When BF<sub>3</sub> adsorbed on a bare Si<sub>0.5</sub>Ge<sub>0.5</sub>(100) slab, p(2×2), dimers buckled (molecular adsorption, coverage 0.82 nm⁻²) is calculated with r2SCAN+rVV10 (remark: one random arrangement of the alloy; at best metastable, as a reacted form is lower in r2SCAN+rVV10), the slab deformation energy is 0.01 eV, the distortion energy of the adsorbate, E<sub>dist</sub>,ads is 0.02 eV, the interaction energy of the deformed adsorbate and surface is -0.35 eV, the nonlocal correlation contribution to the adsorption energy (dispersion) is -0.14 eV, the ΔZPE of adsorption is 0.01 eV and the highest harmonic wavenumber of the adsorbate is 1453 cm^-1.
When AlCl₃ on fluorinated anatase TiO₂(101) (5.2 terminal and 5.2 bridging F per nm²) (not dissociated, surface concentration 0.86E14 cm-2) is calculated with r2SCAN+rVV10, the slab deformation energy is 0.35 eV, the distortion energy of the adsorbate, E<sub>dist</sub>,ads is 0.26 eV, the interaction energy of the deformed adsorbate and surface is -1.61 eV, the nonlocal correlation contribution to the adsorption energy (dispersion) is -0.30 eV, the ΔZPE of adsorption is 0.03 eV and the highest harmonic wavenumber of the adsorbate is 585 cm^-1.
We ran r2SCAN+rVV10 on GaEt3 adsorbed on amorphous HfO2 with 6.7 OH per nm² (coverage 0.84 per nm², intact) (remark: one small patch, and a learned potential made the glass) and found that its slab deformation energy is 0.22 eV, its distortion energy of the adsorbate, E<sub>dist</sub>,ads is 0.33 eV, its interaction energy of the deformed adsorbate and surface is -2.00 eV and its nonlocal correlation contribution to the adsorption energy (dispersion) is -0.59 eV.
When atomic Cl adsorbed on bare Cu(100) (coverage 0.99 per nm²) is calculated with r2SCAN+rVV10, the slab deformation energy is 0.07 eV, the interaction energy of the deformed adsorbate and surface is -3.93 eV, the nonlocal correlation contribution to the adsorption energy (dispersion) is -0.17 eV, the ΔZPE of adsorption is 0.02 eV and the highest harmonic wavenumber of the adsorbate is 236 cm^-1.
We ran r2SCAN+rVV10 on WO<sub>2</sub>Cl<sub>2</sub>-adsorbed α-cristobalite SiO<sub>2</sub> (101) surface, 4.9 single silanol groups/nm² (molecular adsorption, coverage 0.61 nm⁻²) and found that its slab deformation energy is 0.26 eV, its distortion energy of the adsorbate, E<sub>dist</sub>,ads is 0.26 eV, its interaction energy of the deformed adsorbate and surface is -1.41 eV, its nonlocal correlation contribution to the adsorption energy (dispersion) is -0.30 eV, its ΔZPE of adsorption is 0.02 eV and its highest harmonic wavenumber of the adsorbate is 1037 cm^-1.
We ran r2SCAN+rVV10 on N<sub>2</sub> on the Ge(100)-(2×1):H surface, one H on every dimer atom (molecular adsorption, coverage 0.78 nm⁻²) and found that its slab deformation energy is 0.00 eV, its distortion energy of the adsorbate, E<sub>dist</sub>,ads is 0.00 eV, its interaction energy of the deformed adsorbate and surface is -0.12 eV, its nonlocal correlation contribution to the adsorption energy (dispersion) is -0.10 eV, its ΔZPE of adsorption is 0.02 eV and its highest harmonic wavenumber of the adsorbate is 2420 cm^-1.
We ran r2SCAN+rVV10 on Ni(CO)4 adsorbed on hydroxylated α-Al2O3(0001), with 15.3 bridging OH per nm² (coverage 0.73 per nm², intact) and found that its slab deformation energy is 0.02 eV, its distortion energy of the adsorbate, E<sub>dist</sub>,ads is 0.02 eV, its interaction energy of the deformed adsorbate and surface is -0.57 eV and its nonlocal correlation contribution to the adsorption energy (dispersion) is -0.33 eV.
We ran r2SCAN+rVV10 on TiN(111) with a full layer of O in place of the next N layer, with adsorbed CO<sub>2</sub> (molecular adsorption, coverage 1.08 nm⁻²) (remark: an idealized termination) and found that its slab deformation energy is 0.00 eV, its distortion energy of the adsorbate, E<sub>dist</sub>,ads is 0.00 eV, its interaction energy of the deformed adsorbate and surface is -0.21 eV, its nonlocal correlation contribution to the adsorption energy (dispersion) is -0.14 eV, its ΔZPE of adsorption is 0.01 eV and its highest harmonic wavenumber of the adsorbate is 2405 cm^-1.
When trisilylamine adsorbed on Si(100)-(2×1), with one NH2 and one H on each dimer, and every NH2 on the same side of the row (molecular adsorption, coverage 0.85 nm⁻²) is calculated with r2SCAN+rVV10, the slab deformation energy is 0.09 eV, the distortion energy of the adsorbate, E<sub>dist</sub>,ads is 0.06 eV, the interaction energy of the deformed adsorbate and surface is -0.66 eV and the nonlocal correlation contribution to the adsorption energy (dispersion) is -0.37 eV.
We ran r2SCAN+rVV10 on 3-hexyne adsorbed on Ru(0001), with a quarter layer of O in hcp hollows (2×2) (molecular adsorption, coverage 0.99 nm⁻²) and found that its slab deformation energy is 0.26 eV, its distortion energy of the adsorbate, E<sub>dist</sub>,ads is 3.08 eV, its interaction energy of the deformed adsorbate and surface is -6.62 eV and its nonlocal correlation contribution to the adsorption energy (dispersion) is -0.80 eV.
We ran r2SCAN+rVV10 on octafluorocyclobutane adsorbed on bare rutile SnO2(110) (molecular adsorption, coverage 0.78 nm⁻²) and found that its slab deformation energy is 0.02 eV, its distortion energy of the adsorbate, E<sub>dist</sub>,ads is 0.05 eV, its interaction energy of the deformed adsorbate and surface is -0.77 eV and its nonlocal correlation contribution to the adsorption energy (dispersion) is -0.39 eV.